## trigonal ordered In0.125Ga0.375Al0.5Se in #156
r²SCAN+D3(BJ) results
lattice constant a: 3.777 Å
lattice constant c: 32.72 Å

## rhombohedral TlKI2 in #166, (11-20) slab, 9.8 Å film
HSE06 results
theoretical band gap: 3.83 eV